Within r²SCAN, Hf2ZrN [Cmmm] is found to have a permittivity at 633 nm (ε1) of 0.21 and a permittivity at 633 nm (ε2) of 23.
Within r²SCAN, Ba2MgAu4Sn3 [P-4m2] is found to have a permittivity at 633 nm (ε1) of -0.28 and a permittivity at 633 nm (ε2) of 20.